First-principles data

Compound; Case; Functional; Remark; Result
rhombohedral molybdenum(IV) sulfide; Mg-on-Mo substitution; DD-RSH-CAM; a charge may not be stable; minimum stable charge state -3 e
Si27C18O45H54 model of porous organosilicate glass (SiCOH) with two methyls for every three silicon atoms; reaction Si-O + HF → Si-F + H-O of one molecule with one Si-O bond, TS, one site selected for a low TS, site geometry: d(Si–O) = 1.62 Å, ∠Si–O–Si = 136°, neighbors: 3 O + 1 C (attacked Si), 2 Si (leaving O); r2SCAN+rVV10; "the glass is a bond-switching model; the highest of 2 saddles"; "imaginary vibrational frequency with the remaining glass atoms frozen 224 cm⁻¹; interatomic distance from the attacked Si center to the leaving-group O 1.77 Å; distance between the attacked Si and the F of the molecule 1.99 Å; distance between the F of the molecule and the transferred H 1.37 Å; r(leaving O···transferred H) 1.06 Å"